First-principles data

The complex formed by the F interstitial and the O interstitial in zinc-blende SiGe (an ordered alloy, charge 0, spin 1/2, about Cs symmetry, nucleus: Si with 4 Ge at 2.39 to 2.43 Å and 1 F at 2.70 Å, 6.13 Å from the atom with the most spin, mean of 2 alike) was studied in DD-PBE0 on HSE06 geometries (remark: this charge is never the stable one; sensitive to the k-mesh; the isotropic part lacks core polarization), where its isotropic ²⁹Si hyperfine coupling a equals -7.11 MHz and its axial ²⁹Si hyperfine coupling b (A∥ = a + 2b) equals -3.05 MHz.

Within HSE06, the complex formed by substitutional C on the O site and the Na interstitial in quartz (silica) (P3221) (charge 0, spin 1/2, about C1 symmetry, nucleus: Si with 3 O at 1.60 to 1.65 Å and 1 C at 1.85 Å, part of the defect, 1.85 Å from the atom with the most spin) (remark: the isotropic part lacks core polarization) is found to have an isotropic ²⁹Si hyperfine coupling a of 42.6 MHz and an axial ²⁹Si hyperfine coupling b (A∥ = a + 2b) of -1.30 MHz.

Within PBEsol on HSE06 geometries, substitutional Bi on the Si site in β-silicon nitride (charge -2, spin 1/2, about Cs symmetry, nucleus: Si with 4 N at 1.67 to 1.77 Å, 2.92 Å from the atom with the most spin, mean of 2 alike) (remark: the isotropic part lacks core polarization) is found to have an isotropic ²⁹Si hyperfine coupling a of -12.6 MHz and an axial ²⁹Si hyperfine coupling b (A∥ = a + 2b) of -0.93 MHz.

Se on Si's site next to interstitial H in diamond cubic Si (Fd-3m) (charge 0, spin 1/2, about C3v symmetry, nucleus: Si with 4 Si at 2.35 to 2.36 Å, 3.76 Å from the atom with the most spin, mean of 6 alike) was studied in DD-PBE0 on HSE06 geometries (remark: the cell is far too small for this state; the isotropic part lacks core polarization), where its isotropic ²⁹Si hyperfine coupling a equals -20.0 MHz and its axial ²⁹Si hyperfine coupling b (A∥ = a + 2b) equals -0.88 MHz.

The complex formed by substitutional B on the C site and substitutional Ge on the Si site in 4H-silicon carbide (P63mc) (4H polytype, charge +1, spin 1, on the hexagonal site of Si and the quasi-cubic site of C, about C1 symmetry, nucleus: Si with 3 C at 1.87 to 1.89 Å and 1 B at 1.99 Å, 1.99 Å from the atom with the most spin) was studied in PBEsol on HSE06 geometries (remark: the ground state is unsure; the isotropic part lacks core polarization), where its isotropic ²⁹Si hyperfine coupling a equals -2.41 MHz and its axial ²⁹Si hyperfine coupling b (A∥ = a + 2b) equals -6.62 MHz.

Within r²SCAN on HSE06 geometries, the complex formed by substitutional N on the O site and Si on the Hf site in tetragonal hafnium silicate (HfSiO4) (I41/amd) (charge 0, spin 1/2, about Cs symmetry, nucleus: Si with 3 O at 1.63 to 1.64 Å and 1 N at 1.78 Å, 1.78 Å from the atom with the most spin) (remark: the isotropic part lacks core polarization) is found to have an isotropic ²⁹Si hyperfine coupling a of 35.7 MHz and an axial ²⁹Si hyperfine coupling b (A∥ = a + 2b) of 1.17 MHz.